Computed values

polar Pca2_1 Hf0.5Zr0.5O2(001) slab between the O faces of two IrO2(100) electrodes shorted together, 8 cation planes thick, ordered alloy, rutile IrO2 strained to fit the film, abrupt single-domain model, polarization counted from cubic fluorite, with 1/2 O removed and 1/2 F added for each outermost cation at its top interface, polarized toward the top interface, at the interface that the polarization points toward / r²SCAN+rVV10 (remark: not checked against measurements; an electrode reconstructed; the film became distorted at an interface; the film reconstructed here) / density of atomic contacts across the interface between film-side Hf and electrode-side Ir 5.0 per nm² / d_min(Hf_film–Ir_electrode) 2.66 angstrom / mean contact distance d(Hf_film–Ir_electrode) 3.11 angstrom / density of atomic contacts across the interface between film-side Zr and electrode-side Ir 7.6 per nm² / d_min(Zr_film–Ir_electrode) 2.73 angstrom / mean contact distance d(Zr_film–Ir_electrode) 3.26 angstrom